According to transition-state theory on rev-vdW-DF2//r²SCAN+rVV10, the reaction OH* + aniline → NHPh* + H2O on OH/H-terminated Si(100)-(2×1) (one of each per dimer, all OH on the same side of the dimer row) (1.18 nm² slab cell, gas phase at 10 Pa) (remark: not checked against measurements; with estimated vibrations) has an Arrhenius-form activation energy for release of the gaseous product from the surface at 250 °C of 0.56 eV and a log10 of the desorption rate constant of the gaseous product in s⁻¹ at 250 °C of 11.2.
At the transition-state theory on optB88-vdW//r²SCAN+rVV10 level, the reaction C2H3O2* + H2O → AcOH + OH* at a full inhibitor layer of acetic acid (bound by AcOH + OH* → C2H3O2* + H2O; 5.4 per nm²) on amorphous Al2O3 with 7.2 OH/nm² (1.11 nm² slab cell, gas phase at 10 Pa) (remark: r2SCAN+rVV10 missed its lab check on layers' densities and losses; one patch of a glass that a learned potential made; the slab has a lower form; with estimated vibrations) shows an Arrhenius-form activation energy for release of the gaseous product from the surface at 250 °C of 0.65 eV and a log10 of the desorption rate constant of the gaseous product in s⁻¹ at 250 °C of 12.8.
According to transition-state theory on r²SCAN+rVV10, the reaction O-H* + Hf(NMe2)4 → O-Hf(NMe2)3* + HNMe2 (Hf(NMe2)4 = tetrakis(dimethylamido)hafnium) at a full inhibitor layer of HCOOH (bound by HCOOH + OH* → CHO2* + H2O; 4.1 per nm²), less one molecule per cell, on amorphous SiO2 with 4.1 OH/nm² (1.45 nm² slab cell, gas phase at 10 Pa) (remark: not checked against measurements; one patch of a glass that a learned potential made; the slab has a lower form; with estimated vibrations) has an Arrhenius-form activation energy for release of the gaseous product from the surface at 250 °C of 0.46 eV, a log₁₀ of the Arrhenius prefactor for desorption of the gaseous reaction product, in s⁻¹, at 250 °C of 16.8 and a log10 of the desorption rate constant of the gaseous product in s⁻¹ at 250 °C of 12.4.
At the transition-state theory on optB88-vdW//r²SCAN+rVV10 level, the reaction Ru(chd)(CO)3 → Ru(chd)(CO)2* + CO (Ru(chd)(CO)3 = tricarbonyl(1,3-cyclohexadiene)ruthenium) on non-crystalline Si3N4 with 4.3 surface NH2 and 4.3 surface NH per square nanometer (1.16 nm² slab cell, gas phase at 10 Pa) (remark: not checked against measurements; its edge-sharing tetrahedra may be unusually reactive; one patch of a glass that a learned potential made; the slab has a lower form) shows an Arrhenius-form activation energy for release of the gaseous product from the surface at 250 °C of 0.14 eV and a log10 of the desorption rate constant of the gaseous product in s⁻¹ at 250 °C of 12.7.
According to transition-state theory on HSE06-D3(BJ)//r²SCAN+rVV10, the reaction O-H* + HfCp2Me2 → O-Hf(C5H5)2Me* + CH4 (HfCp2Me2 = bis(cyclopentadienyl)dimethylhafnium) on amorphous HfO2 with 6.7 OH/nm² (1.19 nm² slab cell, gas phase at 10 Pa) (remark: not checked against measurements; one patch of a glass that a learned potential made) has an Arrhenius-form activation energy for release of the gaseous product from the surface at 250 °C of 0.25 eV and a log10 of the desorption rate constant of the gaseous product in s⁻¹ at 250 °C of 10.5.
At the transition-state theory on rev-vdW-DF2//r²SCAN+rVV10 level, the reaction [C4H11O3P]* + Ru(tmm)(CO)3 → [C4H11O3P]Ru(tmm)(CO)2* + CO (Ru(tmm)(CO)3 = tricarbonyl(trimethylenemethane)ruthenium) at a full inhibitor layer of butylphosphonic acid (bound by BuPO3H2 + OH* → PC4H10O3* + H2O; 4.5 per nm²) on monoclinic ZrO2(-111), hydroxylated (4.5 bridging OH per nm²) (1.33 nm² slab cell, gas phase at 10 Pa) (remark: not checked against measurements; the reference layer relaxed to a lower form; the separated products may be too high; with estimated vibrations) shows an Arrhenius-form activation energy for release of the gaseous product from the surface at 250 °C of 0.41 eV and a log10 of the desorption rate constant of the gaseous product in s⁻¹ at 250 °C of 8.2.
According to transition-state theory on r²SCAN+rVV10, the reaction N-H* + MoO2Br2 → N-MoO2Br* + HBr on AlN(0001) with every outermost Al atom capped, 75% by NH2 and 25% by NH3 (1.00 nm² slab cell, gas phase at 10 Pa) (remark: not checked against measurements; the adsorbed by-product has given its proton to another atom; the polar slab has an unscreened field) has an Arrhenius-form activation energy for release of the gaseous product from the surface at 250 °C of 0.53 eV, a log₁₀ of the Arrhenius prefactor for desorption of the gaseous reaction product, in s⁻¹, at 250 °C of 15.9 and a log10 of the desorption rate constant of the gaseous product in s⁻¹ at 250 °C of 10.8.